Compound & Symmetry & Method & Remark & Minimum optical phonon frequency ω_min at the Γ point (imaginary modes negative) [cm-1] \\
\hline
Al4Co3Pt & P4/mmm, No. 123 & DFT (PBEsol) & - & 69.47 \\
SnGeAs2 & I-42d & PET-OMat-S (machine-learned potential) & doubtful: it relaxed to a cell whose proportions differ from the given one's by over 8% & 47.53 \\
Ba2MoO6Pb & C2/m, No. 12 & SevenNet-0 (machine-learned potential) & - & 58.55 \\
Ba2Cu3O5 & Cmmm, No. 65 & PET-OMat-S (machine-learned potential) & - & 37.16 \\